{"formula": "oxygen interstitial (O_i) in amorphous In-Zn oxide with In:Zn = 1:5", "case": "averaged across sites", "xc": "HISS", "remark": "a learned potential made the glass; not checked against measurements, and a related check on crystals missed", "transition level below conduction band (0/-2) [eV]": 1.15, "transition level above valence band (0/-2) [eV]": 1.77}
{"formula": "amorphous SiBCN containing 8 atomic percent hydrogen (modeled as Si28B24N54C8H10)", "case": "reaction B-C + H2 → B-H + H-C of one molecule with one B-C bond, at one 1.42 Å bond picked for a low product, with the attacked B bonded to 1 N and 1 C, and the leaving C to 1 B and 2 Si at angles of 117° and 125° to the bond", "xc": "rev-vdW-DF2 on r²SCAN+rVV10 geometries", "remark": "not checked against measurements; the glass is a bond-switching model; this glass's gap and easiest reactions may be those of defects", "energy of the molecule beside the bond before it reacts (relative to the free gas and the empty glass) [eV]": -0.20}
{"formula": "aqueous half-reaction [VO2Cl(H2O)3] + e⁻ ⇌ [VOCl(OH)2(H2O)]⁻ + H2O", "xc": "PBE0-D3(BJ)/SMD//B3LYP-D4 with no outer waters and a literature proton hydration energy", "remark": "the same calculation in ωB97M-V/SMD missed its lab check; the method's mean absolute error on like measurements is 0.38 V", "standard reduction potential vs SHE [V]": 0.79}
{"formula": "gas-phase reaction TaO(OEt)3 → TaO(OEt)2 + OEt", "xc": "PBE0-D3(BJ)", "remark": "not checked against measurements", "bond dissociation enthalpy at 298 K [kJ/mol]": 458.0, "reaction entropy at 298 K and 1 bar [J/(mol K)]": 190}
{"formula": "gas-phase reaction B2H6 → 2 BH3", "xc": "ωB97M-V//PBE0-D3(BJ)", "remark": "not checked against measurements", "dissociation enthalpy at 298 K [kJ/mol]": 165.6}
{"formula": "Ga-Zn-O in the amorphous phase (Ga:Zn at. ratio 1:2)", "case": "Ga atom (neighbours O at 1.85, 1.93, 1.97 and 1.99 Å; H at 1.95 Å; nearest metal Zn at 2.90 Å; 1.95 Å from the defect) at interstitial H (charge 0; as H on metal; nearest metals Zn at 1.7 Å, Ga at 1.9 Å, Ga at 2.7 Å, Zn at 2.9 Å and Ga at 2.9 Å)", "xc": "LAK on r²SCAN geometries", "remark": "a learned potential made the glass; the structure isn't a minimum in HSE06; the isotropic part lacks core polarization; this form is never the stable one in HSE06", "isotropic ⁶⁹Ga hyperfine coupling [MHz]": -111, "principal ⁶⁹Ga hyperfine value (smallest in size) [MHz]": -100, "principal ⁶⁹Ga hyperfine value (middle in size) [MHz]": -115, "principal ⁶⁹Ga hyperfine value (largest in size) [MHz]": -120}
{"formula": "transition state of the gas-phase reaction MoOF4 + SiF(OH)(OSiH3)2 → MoO(OSiF(OSiH3)2)F3 + HF", "case": "singlet path; second reactant: a molecular model of a silanol beside a fluoride; surface modeled: silica", "xc": "ωB97X-V", "Mo-F distance (breaking bond) [Å]": 2.17, "Mo-F Mayer bond order (breaking bond)": 0.44, "H-O distance (breaking bond) [Å]": 1.17, "H-O Mayer bond order (breaking bond)": 0.49, "Mo-O distance (forming bond) [Å]": 2.06, "Mo-O Mayer bond order (forming bond)": 0.60}
{"formula": "splitting of the Si–Si bond of the SiGe model cluster Si(GeH3)(SiH3)(OH)-SiH3 in water with HF2⁻ as the etching species", "case": "with 3 extra explicit water molecules and 1 M etchant, via an associative route", "xc": "ωB97M-V/SMD//B3LYP-D4", "remark": "this method missed its lab check; rough, as its top isn't a saddle", "Gibbs energy barrier at 25 °C (largest rise from the reactants or any minimum reached first) [kJ/mol]": 70.2, "log10 of the Eyring rate per bond in s⁻¹ (25 °C, 1 mol/L of etchant)": 0.5, "log10 of the second-order Eyring rate constant per bond in L mol⁻¹ s⁻¹ (25 °C, dilute limit)": 0.5}
{"formula": "the reaction SiI3CH3* → SiI2CH3* + I* on Si-terminated Mo3Si(110)", "xc": "rev-vdW-DF2", "remark": "not checked against measurements", "reaction energy (each species adsorbed separately) [eV]": -0.56}
{"formula": "amorphous indium gallium zinc oxide with an atomic ratio of In:Ga:Zn = 1:4:1", "case": "O atom (bonded to 3 Ga; 2.81 Å from the defect) at interstitial H (charge -1; as H on metal; nearest metals Ga at 1.6 Å, Ga at 2.9 Å, Ga at 3.1 Å, In at 3.2 Å and In at 3.2 Å)", "xc": "HSE06 on r²SCAN geometries", "remark": "such values missed their lab check; a learned potential made the glass; usually not the lowest form at this charge; includes a lasting rearrangement of the glass; the sign means little, as η is near 1", "quadrupole coupling C_Q of ¹⁷O [MHz]": 5.21}
{"formula": "cubic In2O3", "case": "substitutional chromium on the indium site (CrIn), charge +1, spin 1, on the In site with 6 O at a mean 2.19 Å, about C2 symmetry, nucleus: O with 1 Cr at 1.91 Å and 3 In at 2.26 to 2.32 Å, 1.91 Å from the atom with the most spin, mean of 2 alike", "xc": "r²SCAN on HSE06 geometries", "quadrupole coupling eQVzz/h of ¹⁷O [MHz]": -4.06, "net spin on the atom (in its Voronoi cell) [electrons]": -0.025}
{"formula": "low-density a-InGaZnO4 model with ρ = 5.53 g·cm⁻³", "case": "O atom (bonded to 1 In and 2 Zn; 3.50 Å from the defect) at an O vacancy holding one H (charge -1; as H on metal; the missing O was bonded to 2 In and 1 Ga; nearest metals In at 1.4 Å, In at 2.1 Å, Ga at 2.7 Å, Ga at 3.2 Å and Zn at 3.2 Å)", "xc": "HSE06 on r²SCAN geometries", "remark": "such values missed their lab check; a learned potential made the glass; it may ionize in a larger cell; metals trap two of the electrons, and in HSE06 such forms are almost never as stable as charge +1", "quadrupole coupling C_Q of ¹⁷O [MHz]": 4.60}
{"formula": "amorphous SiO2 with 4.1 OH per nm²", "case": "dimethylbis(methylcyclopentadienyl)hafnium adsorbed on a full inhibitor layer of (dimethylamino)trimethylsilane (bound by SiMe3(NMe2) + H* → SiC3H9* + C2H7N; 2.8 per nm²), less one molecule per cell,, 1.45 nm² cell", "xc": "r²SCAN+rVV10", "remark": "not checked against measurements; one patch of a glass that a learned potential made; the slab has a lower form", "molecular adsorption energy (negative if bound) [eV]": -0.83}
{"formula": "Rh(CH2CHCH2)(CO)2 + SiH4 → Rh(SiH3)(CO)2 + CH3CHCH2 (silylation, gas phase)", "xc": "ωB97X-D3(BJ)", "reaction entropy at 298 K and 1 bar [J/(mol K)]": 51.4, "zero-point contribution to the reaction enthalpy [kJ/mol]": 5.7}
{"formula": "Ir(111), with a quarter layer of O in fcc hollows (2×2)", "case": "Ti atom (bonded to 4 N, and to O of the surface) of intact adsorbed Ti(NMe2)4, coverage 0.98 per nm²", "xc": "RPBE ΔSCF on r²SCAN+rVV10 geometries", "remark": "its lab check passed, but had no case like this; partly dissociated, with a bond stretched by over 18%; its calibration, in a metal, may not carry over; less sure for a transition metal in a compound", "core-level Ti 2p3/2 binding energy (from the Fermi level, calibrated to one measured line) [eV]": 455.18}
{"formula": "gas-phase reaction Si(CH3)3(N(CH3)2) + SiCl(OSiH3)3 → SiCl(CH3)3 + Si(OSiH3)3(N(CH3)2)", "case": "second reactant: a molecular model of a chloride; surface modeled: silica", "xc": "PW6B95-D3(BJ)//ωB97X-D3(BJ)", "remark": "not checked against measurements; part of the path wasn't followed, so the barrier may be higher", "activation enthalpy at 298 K (from separated reactants, singlet path) [kJ/mol]": 77.2}